Simulation summary

[DFT-PBEsol] YScN2 (yttrium scandium nitride) (space group C2/m, No. 12), (010) facet, 5.0 Å film: surface energy = 2.74 J/m²
[DFT-PBEsol] CrSi (chromium silicide) (space group P2_13, No. 198), (001) facet, 9.1 Å film (remark: doubtful): surface energy = 2.54 J/m²
[MEAM (force field)] (100)-oriented D022 VNi3 surface (space group I4/mmm, No. 139), 5.3 Å film: surface energy = 2.11 J/m²
[PET-OMat-S (machine-learned potential)] WSnO4 (tungsten tin oxide) (space group Cmmm, No. 65), (100) facet, 10.2 Å film: surface energy = 1.92 J/m²
[DFT-PBE] hexagonal FeSe (space group P63/mmc), (10-10) surface, 6.6 Å film: surface energy = 0.56 J/m²
[EAM (force field)] Fe-Co-Pd compound FeCoPd (space group I4mm, No. 107), (110) facet, 5.8 Å film: surface energy = 1.79 J/m²
[DFT-PBE] LiTiO2 (space group I41/amd), (100) surface, 6.1 Å film: surface energy = 0.89 J/m²
[RPBE] CuAgBr2 (copper silver bromide) (space group R3m, No. 160), (11-20) facet, 8.1 Å film (remark: doubtful: it includes the strain energy of another functional's geometry): surface energy = -0.05 J/m²
[DFT-PBEsol] (010)-oriented ordered AlP0.75As0.25 surface (space group Cm, No. 8), 5.9 Å film: surface energy = 0.99 J/m²
[optB88-vdW] wurtzite InN (space group P63mc), (10-10) surface, 12.4 Å film (remark: doubtful: it includes the strain energy of another functional's geometry): surface energy = 1.43 J/m²
[PET-OMat-S (machine-learned potential)] LiNbO3-type ZnTiO3 (space group R3c), (11-20) surface, 7.7 Å film: surface energy = 0.95 J/m²
[PET-OMat-S (machine-learned potential)] (11-20)-oriented ordered YGa0.5In0.5N2 surface (space group R-3m, No. 166), 8.4 Å film: surface energy = 1.59 J/m²